Nb3Bi (Pm-3n) / GGA-PBEsol / mean atomic volume: 18.7 Å³ per atom